First-principles data

DFT-r2SCAN gives VAu2 on top of GaN (0001) an areal energy density of the interface of 1.26 J/m2.
DFT-r2SCAN predicts that Ir2P on 3C-SiC(001) has an areal energy density of the interface of 1.17 J/m2.
DFT-r2SCAN gives Cu on top of InGaAs2 (001) an areal energy density of the interface of 1.02 J/m2.
DFT-r2SCAN predicts that Zr3Ga2 on top of Si (100) has an areal energy density of the interface of -0.43 J/m2.
DFT-r2SCAN predicts that Ta2Si on top of AlN (10-10) has an areal energy density of the interface of 2.87 J/m2.
DFT-r2SCAN predicts that ZrGa on AlGaAs2(001) has an areal energy density of the interface of 0.25 J/m2.
DFT-r2SCAN predicts that Nb on top of GaSb (110) has an areal energy density of the interface of 0.57 J/m2.
DFT-r2SCAN predicts that ScNiSi on top of 3C-SiC (100) has an areal energy density of the interface of 2.14 J/m2.